Computed values

According to DFT-LDA, the Si2CGe(11-20) surface in P3m1 (5.2 Å film) (remark: doubtful: it includes the strain energy of another functional's geometry) has an E_surf of 0.9 J m-2. According to DFT (PBEsol), the neutral gallium self-interstitial in AlGaN2 in P3m1 (36-atom cell) has a displacement d_max of the most displaced host atom of 0.866 Å. According to r2SCAN meta-GGA, NbBaSbO6 in P312 has a polycrystalline transverse sound velocity of 2.696 km s⁻¹ and an elastic Debye temperature θD of 358.2 K. According to PET-OMat-S+D3(BJ) (machine-learned potential), Cd3HgSb4S8Cl4 in Pm has a V/N of 23 Å³/atom. At the PW91 level, a film, in (001) orientation, of LuN (about 10 Å thick) shows an electron affinity of 3.0 eV. According to DFT (PBEsol), an isolated sheet of Sn3HfS4Se2Te2 has a theoretical VBM–CBM gap of 0.0 eV. According to DFT (PBEsol), Bi3Sr2K5 in I4/mmm (remark: doubtful: the gap is so narrow that the bands may be crossed or inverted) has a theoretical direct band gap of 0.033 eV. At the SCAN level, the TiSiO4(010) surface in Pmc21 (15.3 Å film) shows a VBM depth below vacuum of 6.8 eV.